Calculated properties

Crystal & Space group & System & Theory & Result \\
\hline
Sc$_3$TaO & Pm$\bar{3}$m & - & N12-SX & mean density of states in a window of roughly ±0.2 eV centred on E$_F$ 0.974 states/eV per atom \\
Rh$_3$PtGa$_2$ & P2/m & (001) biaxial strain, ε$_∥$ = +3%, ε$_⊥$ = 0 & HISS & mean density of states in a window of roughly ±0.2 eV centred on E$_F$ 0.444 states/eV per atom; ΔE vs. the undeformed cell 37.24 meV per atom; average of the two in-plane principal stresses (tension taken as positive) 12.92 GPa \\